Computed values

methylated amorphous SiO2 (a model of SiOCH), with 2.8 Si-CH3 and 1.4 OH per nm², reaction O-H* + SiH3Cl → O-SiH3* + HCl, 1.45 nm² cell; optB88-vdW//r2SCAN+rVV10 (remark: not checked against measurements; one patch of a glass that a learned potential made; the slab may have a lower form); reaction energy to the adsorbed products, relative to the separated reactants -0.53 eV; energy of the separated products relative to the separated reactants -0.25 eV; desorption energy E_des of the gas-phase product 0.28 eV
the reaction CH2CHC(O)CHCHCHC* + O* → CH2CHC(O)CHCCHC* + OH* on Rh(111); RPBE//rev-vdW-DF2 (remark: not checked against measurements); ΔE_rxn (species adsorbed separately) 0.42 eV
amorphous Al2O3 with 7.2 OH/nm², reaction O-H* + EtI → O-C2H5* + HI (EtI = iodoethane), 1.11 nm² of surface per supercell; ωB97M-V//r2SCAN+rVV10 (remark: not checked against measurements; one patch of a glass that a learned potential made; other bonds change too; the slab has a lower form); reaction energy to the adsorbed products, relative to the separated reactants 0.15 eV; energy of the separated products relative to the separated reactants 0.32 eV; desorption energy E_des of the gas-phase product 0.18 eV
NH3 + Cl → NH2 + HCl reaction with all species adsorbed on Al/Ni-terminated NiAl(110); r2SCAN+rVV10//rev-vdW-DF2 (remark: not checked against measurements); ΔE_rxn (species adsorbed separately) 1.47 eV
otherwise unpassivated GaN(11-20) surface, reaction C2H5* + H* → C2H6(g) (recombinative desorption) at two bonded surface atoms (Ga-C2H5 and N-H), slab model with a 1.14 nm² lateral cell; RPBE//r2SCAN+rVV10 (remark: not checked against measurements); reaction energy including product desorption 0.21 eV; ΔE(ads. products), pre-desorption reaction energy 0.44 eV; desorption energy E_des (gaseous product) -0.23 eV
amorphous HfO2 with 6.7 OH per nm², reaction O-H* + Hf(NMe2)4 → O-Hf(NMe2)3* + HNMe2 (Hf(NMe2)4 = tetrakis(dimethylamido)hafnium) at a full inhibitor layer of chlorotrimethylsilane (bound by SiMe3Cl + H* → SiC3H9* + HCl; 2.5 per nm²), 1.19 nm² cell; optB88-vdW//r2SCAN+rVV10 (remark: not checked against measurements; a surface atom is drawn up, over an unknown barrier; one patch of a glass that a learned potential made); reaction energy to the adsorbed products, relative to the separated reactants -0.92 eV; energy of the separated products relative to the separated reactants -0.39 eV
hydroxylated (-111) surface of monoclinic ZrO2, bearing 4.5 bridging OH groups per square nanometre, reaction O-H* + (O)2Zr(C5H5)(NMe2)* → (O)3Zr(C5H5)* + HNMe2 (later ligand exchange; following O-H* + ZrCp(NMe2)3 → O-Zr(C5H5)(NMe2)2* + HNMe2 and then O-H* + O-Zr(C5H5)(NMe2)2* → (O)2Zr(C5H5)(NMe2)* + HNMe2; the grafted Zr is bonded to three O of the surface), slab model with a 1.33 nm² lateral cell; ωB97M-V//r2SCAN+rVV10 (remark: not checked against measurements); reaction energy including product desorption 1.62 eV; ΔE(ads. products), pre-desorption reaction energy 0.46 eV; desorption energy E_des (gaseous product) 1.16 eV
otherwise clean Ge(001)-2×1 with its in-plane lattice constant strained by −1.5%, reaction H* + H* → H2(g) (recombinative desorption) at neighbouring atoms of two dimers in one row (Ge-H and Ge-H), slab model with a 2.48 nm² lateral cell; RPBE//r2SCAN+rVV10 (remark: not checked against measurements); reaction energy including product desorption 0.44 eV; ΔE(ads. products), pre-desorption reaction energy 0.46 eV; desorption energy E_des (gaseous product) -0.02 eV
*CH3N(CH2)NH2 + *O → *CH3N(CH)NH2 + *OH on W(110); r2SCAN+rVV10//rev-vdW-DF2 (remark: not checked against measurements); ΔE_rxn (species adsorbed separately) 0.58 eV
reaction Hdmap* → dmap* + H* on Ni/Si-terminated NiSi(010) (axes b < a < c), Hdmap: 1-dimethylamino-2-propanol, dmap: 1-dimethylamino-2-propoxide; rev-vdW-DF2 (remark: not checked against measurements); ΔE_rxn (species adsorbed separately) -1.28 eV
reaction Ta(HN(CH3)2)(N(CH3)2)4N* → Ta(N(CH3)2)4N* + HN(CH3)2* on N-terminated ε-TaN(10-11); optB88-vdW//rev-vdW-DF2 (remark: this method puts whole depositions too far uphill); ΔE_rxn (species adsorbed separately) -2.67 eV
the reaction Al(CH3CH(CH2)CH3)2* + RhCl(PF3)2* → Al(CH3CH(CH2)CH3)2Cl* + Rh(PF3)2* on Al/Rh-terminated RhAl(110); optB88-vdW//rev-vdW-DF2 (remark: this method puts whole depositions too far uphill; an adsorbate has partly split); ΔE_rxn (species adsorbed separately) -0.81 eV
the reaction Al(C2H5)2(Cp)* → Al(C2H5)2* + (Cp)* on Al/Ir-terminated IrAl(110); rev-vdW-DF2 (remark: this method puts whole depositions too far uphill); ΔE_rxn (species adsorbed separately) 0.23 eV
bare Si0.5Ge0.5(100), with buckled dimers (p(2×2)), etch step Cl2(g) → Cl (on 1 Ge) + Cl (on 1 Si) (Cl2 breaking its Cl-Cl bond), simulation box with 1.22 nm² in-plane area; r2SCAN+rVV10 (remark: not checked against measurements; one random arrangement of the alloy); product energy minus the sum of the isolated reactant energies -4.78 eV
cyclo[CCCH2CHCHCHCHCH]* → CH2CHCHCHCHCHCC* on Cu(111); rev-vdW-DF2 (remark: not checked against measurements); ΔE_rxn (species adsorbed separately) 0.15 eV
Hf(NH)Br2* dissociation into HfBr2* and NH* on the Hf/N-terminated HfN(100) surface; optB88-vdW//rev-vdW-DF2 (remark: this method puts whole depositions too far uphill; the program warned about an electronic state); ΔE_rxn (species adsorbed separately) 1.41 eV
bare β-phase Si3N4 (0001) surface, reaction HfCl3* → HfCl2* + Cl* (further dissociation; following HfCl4 → HfCl3* + Cl*; the grafted Hf is bonded to three N of the surface), slab model with a 1.50 nm² lateral cell; r2SCAN+rVV10 (remark: not checked against measurements); reaction energy (ΔE_rxn) 0.54 eV
reaction Ni(acac)* → Ni(CH3C(O)CHC(CH2)O)* + H* on Si-terminated NiSi2(111), acac: acetylacetonate; optB88-vdW//rev-vdW-DF2 (remark: this method puts whole depositions too far uphill); ΔE_rxn (species adsorbed separately) -0.08 eV
elementary step SiF3I* → SiF2I* + F* on the Si-terminated (011) surface of PtSi (axes b < a < c); rev-vdW-DF2 (remark: not checked against measurements); ΔE_rxn (species adsorbed separately) -1.20 eV
C2H2(ads) → 2 CH(ads) on Ir(111) with 16.5 preadsorbed Si atoms per nm², slab area 1.03 × 10⁻¹⁴ cm² per cell; optB88-vdW//rev-vdW-DF2 (remark: not checked against measurements; the surface itself rearranges; the layer rearranges into a lower form than its reference; the layer has a lower arrangement that the search missed; the layer is metastable); ΔE_rxn (species adsorbed separately) -1.86 eV
amorphous SiOCN with 11% H (modelled as Si40O40N18C10H14), reaction Si-C + HF → Si-F + H-C of one molecule with one Si-C bond, mean over 3 typical bonds; rev-vdW-DF2 on r2SCAN+rVV10 geometries (remark: the same calculation in r2SCAN+rVV10 missed its lab check on reaction energies; the glass is a bond-switching model); Δ_rE relative to the infinitely separated molecule and glass, negative if exoergic -0.45 eV
otherwise unpassivated In0.25Ga0.75N(10-10) surface, reaction H* + H* → H2(g) (recombinative desorption) at two bonded surface atoms (Ga-H and N-H), slab model with a 1.39 nm² lateral cell; r2SCAN+rVV10 (remark: not checked against measurements; one random arrangement of the alloy); reaction energy including product desorption 1.87 eV; ΔE(ads. products), pre-desorption reaction energy 1.73 eV; desorption energy E_des (gaseous product) 0.14 eV
bare Mo(110), reaction C4H10O3P* → C4H10O2P* + O* at a full inhibitor layer of butylphosphonic acid (bound by BuPO3H2 → PC4H10O3* + ½ H2; 5.9 per nm²), 1.54 nm² cell; rev-vdW-DF2//r2SCAN+rVV10 (remark: r2SCAN+rVV10 missed its lab check on layers' densities and losses; other bonds change too; the products may lie far above their lowest places); ΔE_rxn (adsorbed products) 0.04 eV
reaction cyclo[C(CH2CH3)CH2CH2CHCH]* → EtCpH* + H* on Ni-terminated δ-Ni2Si(100) (axes b < a < c), EtCpH: 1-ethylcyclopentadiene; r2SCAN+rVV10//rev-vdW-DF2 (remark: not checked against measurements); ΔE_rxn (species adsorbed separately) -0.29 eV